First-principles data

La8Ge5Te [I-4] by r2SCAN => bulk modulus 50 GPa
ordered ZnSnAs0.5P1.5 [C2] by strained cells' levels (r2SCAN, without spin-orbit coupling) => electrons' deformation potential 6.6 eV